MgCo5Ga4 in P4/mmm, (110) surface, 6.1 Å film
functional: r2SCAN
remark: doubtful
electron work function: 4.47 eV

tetragonal FeNi5 in P4/mmm, (110) surface plane, d_slab = 6.9 Å
functional: SOGGA
electron work function: 4.77 eV